First-principles data

Formula & Space group & Case & Method & Result \\
\hline
TlLuS2 & R-3m, rhombohedral & - & HSE06 + spin-orbit coupling & Seebeck coefficient S (undoped, DOS scattering, 900 K) 821 uV/K \\
CeSiBO5 & P31 & - & r2SCAN+U & rms displacement of O along c at 298 K 0.078 Å; O RMS displacement ⊥ c at 298 K 0.085 Å \\
ZnMn2F6 & P4_2/mnm, tetragonal & - & r2SCAN+U and HSE06 & electronic contribution to the dielectric constant 2.29; vibrational part of the static dielectric constant 5.16; index of refraction (n) 1.51; refractive index anisotropy (Δn) 0.031; below-bandgap Fresnel reflectance 0.042; electronic polarizability αe 8.14 Å³ per formula unit \\
Mn2HfSe6 & C2/m, monoclinic & 600 K & r2SCAN+rVV10 & lattice thermal conductivity along the a axis 1.2 W/m·K; κL,b 5.8 W/m·K; LTC along the c-axis 2.0 W/m·K \\
ordered LiTa0.75Nb0.25O3 & R3, rhombohedral & 600 K & DFT-r2SCAN & wavenumber below which vibrational modes carry 50% of the heat current 71 cm⁻¹; wavenumber below which vibrational modes carry 90% of the heat current 178 cm⁻¹ \\
melilite-type K2CoV2O7 & - & - & r2SCAN+U & specific isochoric heat capacity cv at T = 298 K 0.652 J g⁻¹ K⁻¹ \\
Sr2Al2GeO7 & P2_1, monoclinic & electrons as charge carriers & HSE06 + spin-orbit coupling & Seebeck coefficient S at T = 600 K and doping concentration 1e+18 cm⁻³ -476 uV/K; Seebeck coefficient S at T = 600 K and doping concentration 1e+19 cm⁻³ -282 uV/K; Seebeck coefficient S at T = 600 K and doping concentration 1e+20 cm⁻³ -113 uV/K \\
Zn2Sn2Sb3As & C2 & at 300 K & r2SCAN+rVV10 & wavenumber below which vibrational modes carry 50% of the heat current 32 cm⁻¹; wavenumber below which vibrational modes carry 90% of the heat current 76 cm⁻¹ \\